crystal  symmetry  theory  result
monoclinic Cs2FeCl5  P21/c, #14  r2SCAN+U+rVV10  electron occupation of the 5p subshell per cesium atom 6.0; VBM-referenced center of mass of the occupied Cs 5p partial DOS -6.39 eV; electron occupation of the 3d subshell per iron atom 5.8; VBM-referenced center of mass of the occupied Fe 3d partial DOS -6.11 eV; electron occupation of the 3p subshell per chlorine atom 5.6; VBM-referenced center of mass of the occupied Cl 3p partial DOS -1.92 eV
monoclinic C7H10O6  P21, #4  r2SCAN+rVV10  nearest-neighbour bond length d(H–O) 0.98 Å; nearest-neighbour bond length d(C–H) 1.09 Å; nearest-neighbour bond length d(C–O) 1.21 Å
monoclinic BiMoO4Br  C2/m, #12  DFT (r2SCAN)  mean atomic volume 19.4 Å3/atom
tetragonal NbPd2Pt5  I4/mmm, #139  DFT (r2SCAN)  average interband dielectric loss factor ε″ over the 800–2500 nm band 73
orthorhombic CrNiAs  Pnma, #62  DFT (r2SCAN)  calculated energy band gap 0.00 eV
tetragonal Sc2MoO6  P42/mnm, #136  DFT (r2SCAN)  average Bader volume per Sc atom 8.4 Å^3; average Bader volume per Mo atom 8.4 Å^3; average Bader volume per O atom 13.3 Å^3
triclinic C8H22N8NiO10  P-1, #2  r2SCAN+rVV10  stiffness coefficient c24 0.4 GPa; stiffness coefficient c25 0.1 GPa; stiffness coefficient c26 -8.8 GPa; stiffness coefficient c34 -6.1 GPa; stiffness coefficient c35 -6.5 GPa; stiffness coefficient c36 4.9 GPa
tetragonal BaZn2AlSi  I4mm, #107  DFT (r2SCAN)  average interband dielectric loss factor ε″ over the 800–2500 nm band 22
Sc3Pd2Ge4  C2/m  DFT (r2SCAN)  imaginary part of the interband dielectric function at 3 eV 14; imaginary part of the interband dielectric function at 5 eV 10
tetragonal ScZrCu2  P4/mmm, #123  DFT (r2SCAN)  imaginary part of the interband dielectric function at 3 eV 8.6; imaginary part of the interband dielectric function at 5 eV 7.6
Sr4Bi4Mn2Nb4O23  C2/m  r2SCAN+U  average Bader volume per Sr atom 15.5 Å^3; average Bader volume per Bi atom 19.1 Å^3; average Bader volume per Mn atom 9.5 Å^3; average Bader volume per Nb atom 8.9 Å^3; average Bader volume per O atom 13.2 Å^3
monoclinic Ra2PoO5  C2/c, #15  DFT (r2SCAN)  EFG Vzz (Ra) 26.5 ×10²¹ V/m²; ηQ(Ra) 0.91; EFG Vzz (Po) 44.9 ×10²¹ V/m²; ηQ(Po) 0.12